Simulation summary

According to TM, LuInSc2Tl4Se8 [C2/m] (remark: doubtful: it includes the strain energy of another functional's geometry) has an energy relative to the composition-weighted average of LuScTl2Se4 and InScTl2Se4 in their P2/m forms of 5.745 meV atom⁻¹.